formula; space group; method; remark; enthalpy of mixing ΔH_mix from the P-4m2 end members Zr2PdSb3 and Zr2PdBi3 [meV per atom]
BiPd2Zr4Sb5; I-42m; r2SCAN meta-GGA; doubtful; 15.89